When tetragonal Pb₆MgSe₇ (lead magnesium selenide) [I4/mmm] (lattice fixed to that of Pb₆CdSe₇) is calculated with DFT-PBEsol (remark: without LO-TO splitting), the highest optical phonon frequency at Γ is 245 cm⁻¹.

We ran vdW-DF-cx on tetragonal CsScO₂ (cesium scandium oxide) [P4/nmm] (remark: without LO-TO splitting) and found that its highest optical phonon frequency at Γ is 764 cm⁻¹.

When rhombohedral Cd₂Ni₃Si (cadmium nickel silicide) [R3̄m] is calculated with DFT (LDA) (remark: without LO-TO splitting), the highest optical phonon frequency at Γ is 426 cm⁻¹.

When tetragonal Hf₅Pt₃ intermetallic [P4̄m2] is calculated with PET-MAD-S 1.6 (machine-learned potential) (remark: without LO-TO splitting), the highest optical phonon frequency at Γ is 224 cm⁻¹.